L21 CrRu2Sn, (100) face, outermost layer half a layer of Ru, subsurface CrSn / r2SCAN meta-GGA / outer atoms move out from slab middle (Ru) -0.26 Å
CaCu2O4 [I41/a], (110) surface, ending in half a plane of Ca over O / r2SCAN meta-GGA / calculated gap at face 0.29 eV
Ga4O9Sr3 [P-1], (010) face, outermost layer O, subsurface Ga, from the bulk band edges / HSE06 hybrid DFT / electron affinity 2.6 eV
CaV0.25Fe0.75O3 [Pnma], random substitutional alloy / r2SCAN+U / mean nearest neighbour distances (V–O) 1.90 Å / mean nearest neighbour distances (Fe–O) 1.96 Å